r²SCAN+rVV10 predicts that Li/Al co-doped rocksalt ZnO with 25% Li and 25% Al on the cation sites (fully relaxed Zn$_{24}$Li$_{12}$Al$_{12}$O$_{48}$ supercell, one special quasi-random structure) (remark: this method missed its lab check) has an energy relative to the wurtzite phase of -26.0 meV per formula unit.
ωB97M-V//r²SCAN+rVV10 gives the etch step (*Ge)GeF3 + Br2(g) → *GeBr + GeBrF3(g) (Br2 breaking the last Ge-Ge back bond; once the site has reacted with 2 F2) on (111) surface of germanium with one F atop every top-layer Ge atom (1.25 nm² slab cell) (remark: not checked against measurements; an adsorbed atom starts beneath the surface) an adsorption energy before reaction (negative if bound) of -0.35 eV and a net reaction energy including product desorption, relative to the separated reactants of -1.69 eV.
rev-vdW-DF2 gives inward hopping of S at the Rh (100) facet (areal density 1.7 S nm⁻², inward hop from the lowest-energy on-surface site to the lowest-energy site between 2.15 and 4.3 Å deep) (remark: not checked against measurements; the saddle leads to a state with a displaced host atom) a zero-point-exclusive overall barrier height of 4.84 eV, a zero-point energy correction to the barrier of -0.01 eV and an attempt frequency ν$_0$ (T = 300 °C) of 4.5e+12 s⁻¹.
optB88-vdW//rev-vdW-DF2 gives SiI$_3$* → SiI$_2$* + I* on C49 TiSi$_2$(021) (Si-terminated, a < c < b setting) (remark: the same calculation in rev-vdW-DF2 missed its lab check; the surface itself rearranges; an adsorbate has partly split; DFT didn't follow the whole path; the saddle is mainly another motion than the bond's breaking) an E$_a$ from the adsorbed reactant of 0.11 eV.
optB88-vdW//rev-vdW-DF2 predicts that the reaction MoH2(NH3)Cp2* → MoH(NH3)Cp2* + H* on Mo/N-terminated β-Mo2N(001) (remark: the same calculation in rev-vdW-DF2 missed its lab check; an adsorbate's ring lies on the surface, and has nearly left its metal; the barrier may be far too high, as the path may not begin at the reactant's lowest pose) has an E$_a$ from the adsorbed reactant of 0.75 eV.
PBEsol ΔSCF on r²SCAN+rVV10 geometries predicts that a C atom (in C4H11NSi; bonded to 3 H and C) of reacted SiH3(NEt2) (split into C4H11NSi (on Mo) and 2 × H (on Mo)) on uncovered (110) face of molybdenum (coverage 0.89 × 10¹⁴ cm⁻²) (remark: not checked against measurements; other products may be lower; the hole is probably overscreened in this small cell; a charge-transfer final state, so the main line may lie higher) has a core-level C 1s binding-energy shift (relative to C bonded to 3 H and C in gaseous SiH3(NEt2), after adding the adsorbate-free surface's work function) of -0.20 eV.
one-shot HSE06 on r²SCAN+rVV10 orbitals and geometries predicts that a free-standing (111) film of 5 cation layers cut from polar orthorhombic (Pca21) Hf0.5Zr0.5O2 (polar axis c, Hf and Zr in alternate planes, with 1 × (O²⁻ added on the positive face and O²⁻ taken off on the negative face) per 45 Å² cell) (remark: not checked against measurements; the k-mesh can miss a band edge) has an ionization potential (IP) on the positive-polarization side of 6.88 eV, an IP on the negative side of the polarization of 6.61 eV, an electron affinity of the positive polar surface of 1.85 eV and a theoretical band gap (counting any surface states) of 5.03 eV.
r²SCAN gives a Si vacancy near the Si$_3$N$_4$/Si(111) interface (Si side of interface 1, 0.7 Å in, 1×N + 3×Si bonding) (remark: one site in one model; a nearby site is lower; a lower state of another sort isn't counted; the same calculation in HSE06 missed its lab check) a 0/-1 CTL with respect to the VBM of Si of 0.58 eV.
r²SCAN+rVV10 gives a shorted LaNiO$_3$(001)/KNbO$_3$(001)/LaNiO$_3$(001) MFM stack (tetragonal P4mm ferroelectric, LaO electrode termination) (17 cation planes thick, ending in NbO2, cubic perovskite LaNiO3 strained to fit the film, started as one domain, polarity named as it started) (remark: not checked against measurements; the film split into two opposed domains, so its polarization and field are only means) an out-of-plane strain at the film centre with respect to bulk constrained to the same in-plane lattice of -1.0 %.
r²SCAN predicts that an O vacancy with added H near the interface of SiO2 on the polar faces of GaN (1.4 Å into the amorphous SiO2 from interface 2, the N face, (000-1), of GaN against SiO2) (remark: one site in one model; one charge is only metastable; its depth differs with its charge; the same calculation in HSE06 missed its lab check) has a trap energy E$_T$ − E$_V$ for the 0/-1 transition, with respect to the GaN valence band of 2.46 eV.
HSE06 on r²SCAN geometries gives a Zn atom (bonded to 4 O; 2.29 Å from the defect) at an O vacancy with one H 4.2 Å away (charge -1; as H on metal; the missing O was bonded to 1 Ga and 3 Zn; the metals nearest to the vacant site are Zn at 1.4 Å, Zn at 1.4 Å, Zn at 1.6 Å, Zn at 3.4 Å and Zn at 3.4 Å) in non-crystalline In–Ga–Zn oxide with [In]:[Ga]:[Zn] = 1:3:6 (remark: such values missed their lab check; a learned potential made the glass; metals trap two of the electrons, and in HSE06 such forms are almost never as stable as charge +1) a C_Q (e²qQ/h) of ⁶⁷Zn of 19.0 MHz.
PBEsol on r²SCAN geometries predicts that Pt-for-W substitution in amorphous W$_4$N (averaged over sites) (remark: not checked against measurements; a learned potential made the glass; some hops don't start from their lowest state; sites were chosen for an easy hop of the host's atom) has a binding energy to a neighboring W vacancy (positive = attractive) of 0.18 eV, an E$_m$ into a neighbouring V_W of 0.66 eV and an activation energy offset from tungsten self-diffusion by vacancy hopping (migration energy difference minus vacancy binding energy) of -0.26 eV.
LAK on r²SCAN geometries predicts that an O atom (bonded to 3 In and 1 Zn at 2.01 to 2.35 Å) in amorphous indium-zinc oxide (2:1 In:Zn) (melt-quench model no. 5, without defects) (remark: such values missed their lab check; a learned potential made the glass) has a ¹⁷O QCC (C_Q) of 2.39 MHz.
r²SCAN gives substitutional C on a Si site at the C54 TiSi$_2$(001)/N-terminated TiN(111) coincidence interface (Si site at 1.9 Å from the interface plane, coverage one atom per 1.38 nm², 7:19 matching of surface cells, rotation 4.2°, TiN strain -3.1% and -3.6%, lattice setting a ≤ b ≤ c) (remark: not checked against measurements; an idealized interface, with no sites tried inside the TiN; the solute relaxes over 1 Å off that site) a segregation energy from its most stable form, off the lattice sites beside an empty Si site, in bulk TiSi2 (negative if bound) of -2.66 eV.
r²SCAN+rVV10 gives vacancy-compensated Ba-doped Pca2₁ HfO$_2$, Ba on 6.25% of cation sites and vacancies on 3.12% of O sites ((111) film, +2% biaxial strain, Hf$_{30}$Ba$_2$O$_{62}$ SQS cell, single domain, axis 1 = long axis, axis 3 ∥ P (fluorite reference)) (remark: not checked against measurements) an elastic stiffness coefficient c44 (Voigt notation) of 78 GPa, an elastic stiffness coefficient c55 (Voigt notation) of 44 GPa and an elastic stiffness coefficient c66 (Voigt notation) of 66 GPa.
r²SCAN gives a Ga atom (bonded to 4 O; 2.98 Å from the defect) at interstitial H (charge -1; as H on metal; nearest metals In at 1.9 Å, In at 2.1 Å, Ga at 2.8 Å, In at 3.0 Å and Ga at 3.0 Å) in non-crystalline In–Ga–Zn oxide with [In]:[Ga]:[Zn] = 1:4:1 (remark: such values missed their lab check; a learned potential made the glass; usually not the lowest form at this charge) a nuclear quadrupole coupling constant C_Q of ⁷¹Ga of 14.2 MHz and an asymmetry parameter η of the electric field gradient tensor of 0.69.
rev-vdW-DF2//r²SCAN+rVV10 gives the reaction Ca* + F* + HNMe2(g) → Ca(NMe2)* + HF(g) at a top Ca atom (originally bonded to 7 F) on CaF$_2$ surface with (111) orientation (1.52 nm² slab cell) (remark: not checked against measurements) a ΔE$_{uptake}$ of the ligand of 2.19 eV.
HSE06 predicts that a silicon dangling bond back-bonded to three silicon atoms near the interface of HfSiO$_4$ with Si(001) (0.5 Å into the Si from interface 2, the lower (001) face of Si against HfSiO4, total charge 0, reaction: Si-Cl + H2O → Si-OH + HCl) (remark: one path at one site in one model; the climb out of an intermediate well exceeds this barrier; more than one step, with one saddle converged; not checked against measurements) has a reverse activation energy of 0.08 eV.
r²SCAN predicts that Bi migration by the vacancy mechanism in MoC in P-6m2 (on Mo's site, paired with a vacancy of Mo) has a Q$_B$(Bi, TS) from Bader charge analysis of 0.98 e, a transition-state bismuth magnetic moment of 0 μB, a relaxation volume ΔV$_{rel}$ at the transition state of 10.8 Å^3, a closest Bi-C contact in the saddle-point configuration of 2.41 angstrom and a closest Bi-Mo contact in the saddle-point configuration of 2.91 angstrom.
r²SCAN gives decohesion at a (111) layer of nickel atoms substituting for gold in cubic Au (gold) in Fm$\bar{3}$m (Ni coverage 3.39 atoms nm⁻² or 1 per 4 primitive 1×1 cells, no net cell charge, cleavage through a 2.38 Å interlayer gap) (remark: this method missed its lab check) a change in relaxed work of separation per Ni atom (bulk-to-surface segregation energy, negative if embrittling) of 0.41 eV and a change in relaxed work of separation ΔW$_{sep}$/W$_{sep}$,0 relative to the pure crystal of 12.5 %.
r²SCAN with a full core hole predicts that an O atom (neighbours Zn at 1.87 Å (which has 4 O), Zn at 2.01 Å (4 O), Zn at 2.01 Å (4 O), Zn at 2.08 Å (4 O)) in amorphous gallium-zinc oxide (1:1 Ga:Zn) (lower-energy rearrangement of defect-free quenched sample 8, with a broadening of 1 eV, photon energies calibrated to the peak measured for ZnO) (remark: not checked against measurements; a learned potential made the glass) has an absolute height of the 1st of 3 peaks in the oxygen K-edge absorption spectrum of 1.07 Mb, an O K-edge XAS intensity at the top of peak 2 of 3 (as a cross section) of 0.73 Mb and a peak absorption cross section σ$_{peak}$ at the oxygen K edge (3rd peak out of 3) of 0.49 Mb.
PBEsol gives monoclinic P21/c ZrO$_2$ with 12.5% cation-site Al doping and 3.12% of O sites vacant for charge compensation (-2% biaxial strain relative to the polar phase's (001) plane, lowest-energy orientation for this phase, one Zr$_{28}$Al$_4$O$_{62}$ SQS cell) (remark: not checked against measurements; the polar phase is strongly distorted) an energy relative to the polar orthorhombic Pca2_1 film of -40.5 meV per formula unit.
PBE0-D3(BJ)/SMD//B3LYP-D4 with no outer waters gives the aqueous conversion of [Cr(C2H5O7P2)(OH)(H2O)3]⁻ (octahedral, quartet, ligand bound by 2 phosphoryl O, protonated at alcohol O and phosphoryl O) to [Cr(C2H4O7P2)(H2O)3]⁻ (octahedral, quartet, ligand bound by 1 alcohol O and 2 phosphoryl O, protonated at phosphoryl O) (balanced by liquid water; ligand, in any protonation state: 1-hydroxyethane-1,1-diphosphonate) (remark: not checked against measurements) a ΔG° at 25 °C of 10.0 kJ/mol.
LAK on r²SCAN geometries predicts that a Zn atom (bonded to 4 O at 1.88 to 2.16 Å) in non-crystalline In–Ga–Zn oxide with [In]:[Ga]:[Zn] = 3:2:1 (melt-quench model no. 4, without defects) (remark: such values missed their lab check; a learned potential made the glass) has a C_Q (e²qQ/h) of ⁶⁷Zn of 31.3 MHz.
optB86b-vdW on r²SCAN geometries gives the Be$_{Ti}$ defect in cubic TiN (titanium nitride) in Fm$\bar{3}$m (rich limits from the elemental reference phases or the onset of spontaneous vacancy formation, neglecting secondary compound phases) (remark: not checked against measurements) a dissolution energy of Be from bulk Be (Ti-rich) of 1.72 eV and a dissolution energy of Be from bulk Be (N-rich) of -0.80 eV.
LAK on r²SCAN geometries gives a Ga atom (bonded to 4 O at 1.82 to 1.88 Å) in non-crystalline In–Ga–Zn oxide with [In]:[Ga]:[Zn] = 1:1:2 (melt-quench model no. 7, without defects) (remark: such values missed their lab check; a learned potential made the glass) a nuclear quadrupole coupling constant C_Q of ⁷¹Ga of 18.0 MHz.
optB86b-vdW on r²SCAN geometries predicts that the Zn$_{i}$ defect in hexagonal NbN (niobium nitride) in P$\bar{6}$m2 (remark: not checked against measurements) has a heat of solution of Zn from bulk zinc of 8.26 eV.
a collision-limit estimate on r²SCAN-D4//PBE0-D3(BJ) predicts that the gas-phase reaction Ir(C5Me5)(cod) → Ir(cod) + C5Me5 (cod: 1,5-cyclooctadiene) (remark: not checked against measurements) has an upper bound on log10(k∞/s⁻¹) at 200 °C of -28.2, an upper bound on log10(k∞/s⁻¹) at 300 °C of -19.6 and an upper bound on log10(k∞/s⁻¹) at 400 °C of -13.6.
r²SCAN predicts that one impact of a neutral 15 eV Ar atom on reconstructed bare β-Si$_3$N$_4$(0001) (impacting along the normal, in-plane distances 1.78 Å from N (0.8 Å below the top) and 0.46 Å from Si (1.9 Å below the top), at 0 K, when the force on the projectile peaks) (remark: not checked against measurements; one trajectory, not a mean) has a PE vs. resting slab + distant projectile of 9.31 eV.
ωB97M-V//ωB97X-D3(BJ) predicts that the gas-phase oxidative-addition pathway from Ni(PF$_3$)$_3$ + CH$_4$ to NiH(CH$_3$)(PF$_3$)$_3$ (remark: this method missed its lab check on transition metals' reaction enthalpies; a species has a lower, rearranged form) has a reaction enthalpy ΔH$_r$ (298 K) of 77.7 kJ/mol, a ΔG$_{rxn}$ (100 °C, 1 bar) of 135.7 kJ/mol, a ΔG$_{rxn}$ (200 °C, 1 bar) of 150.8 kJ/mol, a ΔG$_{rxn}$ (300 °C, 1 bar) of 165.7 kJ/mol and a ΔG$_{rxn}$ (400 °C, 1 bar) of 180.2 kJ/mol.
DD-PBE0 on r²SCAN geometries gives an interstitial Sn in phosphosilicate glass, one P to every eight Si (mean of per-cell minimum-energy sites) (remark: not checked against measurements; the glass is a bond-switching model) an ε(2+/1+) − E$_v$ of 5.33 eV and an ε(1+/0) − E$_v$ of 5.36 eV.
r²SCAN with half a core hole gives an O atom (neighbours Ga at 1.86 Å (which has 4 O), Ga at 1.88 Å (5 O), In at 2.22 Å (6 O)) in a-InGaZnO$_4$ cooled at a rate of 270 × 10¹² K/s (melt-quench model no. 7, without defects, 1 eV smearing, energy calibration from the experimental ZnO peak position) (remark: such values missed their lab check; a learned potential made the glass) a rising-edge energy at 0.25 Mb in the O K-edge absorption spectrum of 532.57 eV, an O K-edge XAS centroid (528–548 eV) of 538.85 eV, an oxygen K-edge absorption peak energy (1st of 3 peaks) of 534.9 eV, a photon energy of O K-edge absorption peak 2 of 3 of 540.4 eV and an O K-edge XANES peak position (peak 3 of 3) of 545.8 eV.